A surface In atom (bonded to 3 As, and to N of the adsorbate; level with the adsorbate-free surface's top heavy atom) beside the adsorbed product of the step SiH3(NiPr2) → SiH3* + NiPr2* on pristine InAs(110) (surface coverage 0.64 nm⁻²) was studied in HSE06 ΔSCF on r²SCAN+rVV10 geometries (remark: its lab check passed, but had no case like this; its calibration, in a metal, may not carry over; the product may have lower forms), where its In 3d5/2 BE (vs. E$_{vac}$ of the adsorbate-free surface, one-point calibration to experiment) equals 448.74 eV.

A surface In atom (bonded to 5 O, and to N of the adsorbate; 1.1 Å below the adsorbate-free surface's top heavy atom; one of 2 alike) beside the adsorbed product of the step O-H* + Ti(NMe2)4 → O-Ti(NMe2)3* + HNMe2 on bixbyite-phase In$_{2}$O$_{3}$(111) after hydroxylation, with 3.4 OH/nm² in bridging positions (surface coverage 0.56 nm⁻²) was studied in PBEsol ΔSCF on r²SCAN+rVV10 geometries (remark: its lab check passed, but had no case like this; its calibration, in a metal, may not carry over; the product may have lower forms), where its In 3d5/2 BE (vs. E$_{vac}$ of the adsorbate-free surface, one-point calibration to experiment) equals 448.06 eV.